Computed values

oxygen (space group P4<sub>2</sub>/mnm)
functional: hybrid DFT (HSE06)
calculated band gap: 4.5 eV